Task: estimate the PET-OMat-S (machine-learned potential) result for Ru$_{2}$Si$_{4}$TiW [#10].
Answer: atomic volume 14.3 Å3/atom

Q: What does DFT (PBEsol) give for Ag7Au2 [I4/mmm]?
A: The computed energy band gap is 0.00 eV.